Computed values

formula	symmetry	system	functional	remark	result
Pb3CdSSe3	Cm	(010) surface, 8.4 Å film	PBEsol	-	valence band maximum below the vacuum level 4.78 eV
Hf4GaSnN2	P-6m2, no. 187	-	PBEsol	-	density of electronic states g(E) within roughly 0.4 eV on either side of the Fermi level 0.347 states/eV per atom
Cs2SeCl6 (cesium hexachloroselenate)	Fm-3m, no. 225	neutral Cs self-interstitial, 36-atom supercell, referenced to the pure elements	r2SCAN+D3(BJ)-ATM	doubtful: it includes the strain energy of another functional's geometry	ΔE_f -1.01 eV
FePtNi2	I4/mmm, no. 139	(100) slab, film thickness 3.6 Å	BEEF-vdW	doubtful: it includes the strain energy of another functional's geometry	γ_surf 2.08 J/m²
Ti3Ni4As4	I-42m, no. 121	-	r²SCAN	-	a 5.578 angstrom; lattice parameter c 11.03 angstrom
BaAg3Sb2	C2/m, no. 12	(100) slab, film thickness 7.9 Å	PET-OMAD-S (machine-learned potential)	-	γ_surf 0.69 J/m²
Zr2Si (dizirconium silicide)	I4/mmm, no. 139	(100) slab, film thickness 7.7 Å	LDA	-	density of electronic states g(E) within roughly 0.2 eV on either side of the Fermi level 1.176 states/eV per atom
NiAu2	I4/mmm, no. 139	-	PBEsol	-	density of electronic states g(E) within roughly 0.2 eV on either side of the Fermi level 0.905 states/eV per atom; average v_F 3.447 10⁵ m/s; modulus of rigidity (Hill average) 36.83 GPa; Young's modulus (Voigt–Reuss–Hill average) 103.7 GPa; C11 219.1 GPa; C12 169.7 GPa